Calculated properties

Rb3KS2 in P-4m2, No. 115 | SevenNet-l3i5+D3(BJ) (machine-learned potential) | elastic stiffness coefficient c44 4.86 GPa | Poisson's ratio (Voigt–Reuss–Hill average) 0.334 | polycrystalline longitudinal elastic wave velocity vl 3.119 km/s | transverse sound velocity vt of the polycrystalline aggregate 1.558 km/s | θD from the mean sound velocity 156.0 K
HfZr3H8 in I4/mmm | PET-OMAD-S (machine-learned potential) | elastic stiffness coefficient c44 26.91 GPa | highest Γ-point phonon frequency of the simulation cell 1335 1/cm | ΔH_mix relative to ZrH2 (I4/mmm) and HfH2 (I4/mmm) -0.198 meV per atom | Poisson's ratio (Voigt–Reuss–Hill average) 0.416 | polycrystalline longitudinal elastic wave velocity vl 4.845 km/s | transverse sound velocity vt of the polycrystalline aggregate 1.839 km/s
Ba2SrY4O9 in R3, No. 146 | GGA-PBEsol | elastic stiffness coefficient c44 36.59 GPa | highest Γ-point phonon frequency of the simulation cell 632.3 1/cm | ΔH_mix relative to Sr3Y4O9 (R3) and Ba3Y4O9 (R3) 10.20 meV per atom | Poisson's ratio (Voigt–Reuss–Hill average) 0.315 | polycrystalline longitudinal elastic wave velocity vl 5.700 km/s | transverse sound velocity vt of the polycrystalline aggregate 2.960 km/s
Pt4Ag3 in I4/mmm, No. 139 | PET-OMat-S (machine-learned potential) | elastic stiffness coefficient c44 56.33 GPa | Poisson's ratio (Voigt–Reuss–Hill average) 0.356 | polycrystalline longitudinal elastic wave velocity vl 3.753 km/s | transverse sound velocity vt of the polycrystalline aggregate 1.774 km/s | θD from the mean sound velocity 234.1 K
TiMnNiAl in F-43m, No. 216 | GGA-PBEsol | elastic stiffness coefficient c44 104.8 GPa | Poisson's ratio (Voigt–Reuss–Hill average) 0.268 | polycrystalline longitudinal elastic wave velocity vl 7.146 km/s | transverse sound velocity vt of the polycrystalline aggregate 4.022 km/s | θD from the mean sound velocity 577.9 K
AgCu2PSe4 in I-42m, No. 121 | PET-MAD-S 1.6+D3(BJ) (machine-learned potential) | elastic stiffness coefficient c44 22.01 GPa | Poisson's ratio (Voigt–Reuss–Hill average) 0.363 | polycrystalline longitudinal elastic wave velocity vl 3.998 km/s | transverse sound velocity vt of the polycrystalline aggregate 1.853 km/s | θD from the mean sound velocity 224.0 K
Ta3RuN4 in P-3m1, No. 164 | PET-MAD-S 1.6 (machine-learned potential) | elastic stiffness coefficient c44 219.9 GPa | Poisson's ratio (Voigt–Reuss–Hill average) 0.250 | polycrystalline longitudinal elastic wave velocity vl 6.231 km/s | transverse sound velocity vt of the polycrystalline aggregate 3.596 km/s | θD from the mean sound velocity 543.0 K
Ta2Nb4C3N3 in P3m1, No. 156 | MACE-MPA-0 (machine-learned potential) | elastic stiffness coefficient c44 133.9 GPa | Poisson's ratio (Voigt–Reuss–Hill average) 0.302 | polycrystalline longitudinal elastic wave velocity vl 7.137 km/s | transverse sound velocity vt of the polycrystalline aggregate 3.803 km/s | θD from the mean sound velocity 567.2 K
Zr3Co4Zn in R-3m | MACE-MPA-0 (machine-learned potential) | elastic stiffness coefficient c44 43.14 GPa | Poisson's ratio (Voigt–Reuss–Hill average) 0.345 | polycrystalline longitudinal elastic wave velocity vl 5.136 km/s | transverse sound velocity vt of the polycrystalline aggregate 2.500 km/s | θD from the mean sound velocity 339.0 K
CaZnO2 in P4/mmm, No. 123 | HSE | elastic stiffness coefficient c44 18.64 GPa | Poisson's ratio (Voigt–Reuss–Hill average) 0.313 | polycrystalline longitudinal elastic wave velocity vl 6.415 km/s | transverse sound velocity vt of the polycrystalline aggregate 3.349 km/s | θD from the mean sound velocity 482.4 K
BaZrV2O8 in P-3m1, No. 164 | PET-OMat-S (machine-learned potential) | elastic stiffness coefficient c44 26.65 GPa | Poisson's ratio (Voigt–Reuss–Hill average) 0.312 | polycrystalline longitudinal elastic wave velocity vl 5.203 km/s | transverse sound velocity vt of the polycrystalline aggregate 2.722 km/s | θD from the mean sound velocity 349.4 K
MgHg4S4Se in R3m | GGA-PBEsol | elastic stiffness coefficient c44 13.14 GPa | Poisson's ratio (Voigt–Reuss–Hill average) 0.376 | polycrystalline longitudinal elastic wave velocity vl 3.399 km/s | transverse sound velocity vt of the polycrystalline aggregate 1.515 km/s | θD from the mean sound velocity 172.9 K
KLaO2 in P63/mmc, No. 194 | SevenNet-0 (machine-learned potential) | elastic stiffness coefficient c44 15.30 GPa | Poisson's ratio (Voigt–Reuss–Hill average) 0.313 | polycrystalline longitudinal elastic wave velocity vl 4.757 km/s | transverse sound velocity vt of the polycrystalline aggregate 2.482 km/s | θD from the mean sound velocity 309.7 K
BaAu2Al3 in P6/mmm, No. 191 | PET-OMAD-S (machine-learned potential) | elastic stiffness coefficient c44 38.49 GPa | Poisson's ratio (Voigt–Reuss–Hill average) 0.295 | polycrystalline longitudinal elastic wave velocity vl 3.872 km/s | transverse sound velocity vt of the polycrystalline aggregate 2.089 km/s | θD from the mean sound velocity 253.2 K
TiRuV2N4 in P3m1, No. 156 | PET-OMat-S (machine-learned potential) | elastic stiffness coefficient c44 41.15 GPa | Poisson's ratio (Voigt–Reuss–Hill average) 0.406 | polycrystalline longitudinal elastic wave velocity vl 7.120 km/s | transverse sound velocity vt of the polycrystalline aggregate 2.830 km/s | θD from the mean sound velocity 432.6 K
Sc2RuAl in Fm-3m, No. 225 | r²SCAN | elastic stiffness coefficient c44 60.91 GPa | Poisson's ratio (Voigt–Reuss–Hill average) 0.326 | polycrystalline longitudinal elastic wave velocity vl 5.953 km/s | transverse sound velocity vt of the polycrystalline aggregate 3.023 km/s | θD from the mean sound velocity 386.7 K
LuH2Br in R-3m, No. 166 | MACE-MPA-0+D3(BJ) (machine-learned potential) | elastic stiffness coefficient c44 11.80 GPa | Poisson's ratio (Voigt–Reuss–Hill average) 0.221
HfPtAuCu in I-4m2, No. 119 | PET-MAD-S 1.6 (machine-learned potential) | elastic stiffness coefficient c44 68.25 GPa | Poisson's ratio (Voigt–Reuss–Hill average) 0.378 | polycrystalline longitudinal elastic wave velocity vl 3.759 km/s | transverse sound velocity vt of the polycrystalline aggregate 1.663 km/s | θD from the mean sound velocity 222.0 K
TiCo2Al2 in I4/mmm, No. 139 | MACE-MPA-0 (machine-learned potential) (remark: doubtful: it relaxed to a cell whose proportions differ from the given one's by over 8%) | elastic stiffness coefficient c44 139.3 GPa | Poisson's ratio (Voigt–Reuss–Hill average) 0.309 | polycrystalline longitudinal elastic wave velocity vl 6.866 km/s | transverse sound velocity vt of the polycrystalline aggregate 3.607 km/s | θD from the mean sound velocity 504.6 K
Ga3BP4 in R3m | PET-OMat-S (machine-learned potential) | elastic stiffness coefficient c44 50.24 GPa | Poisson's ratio (Voigt–Reuss–Hill average) 0.235 | Vickers hardness (empirical model) 8.481 GPa | polycrystalline longitudinal elastic wave velocity vl 6.478 km/s | transverse sound velocity vt of the polycrystalline aggregate 3.812 km/s | θD from the mean sound velocity 475.9 K
Sc3Pt2Ga in P4/mmm, No. 123 | MACE-MPA-0 (machine-learned potential) | elastic stiffness coefficient c44 55.93 GPa | Poisson's ratio (Voigt–Reuss–Hill average) 0.332 | polycrystalline longitudinal elastic wave velocity vl 4.253 km/s | transverse sound velocity vt of the polycrystalline aggregate 2.134 km/s | θD from the mean sound velocity 270.5 K
Sr2AgP in R-3m, No. 166 | PET-OMat-S (machine-learned potential) | elastic stiffness coefficient c44 17.05 GPa | Poisson's ratio (Voigt–Reuss–Hill average) 0.252 | polycrystalline longitudinal elastic wave velocity vl 3.499 km/s | transverse sound velocity vt of the polycrystalline aggregate 2.015 km/s | θD from the mean sound velocity 206.6 K
Mg2CdZn3S6 in P3m1 | MACE-MPA-0+D3(BJ) (machine-learned potential) | elastic stiffness coefficient c44 14.82 GPa | Poisson's ratio (Voigt–Reuss–Hill average) 0.361 | polycrystalline longitudinal elastic wave velocity vl 5.101 km/s | transverse sound velocity vt of the polycrystalline aggregate 2.376 km/s | θD from the mean sound velocity 287.0 K
Ag2NiSi in P63/mmc, No. 194 | MACE-MPA-0 (machine-learned potential) | elastic stiffness coefficient c44 50.92 GPa | Poisson's ratio (Voigt–Reuss–Hill average) 0.336 | polycrystalline longitudinal elastic wave velocity vl 4.341 km/s | transverse sound velocity vt of the polycrystalline aggregate 2.157 km/s | θD from the mean sound velocity 287.1 K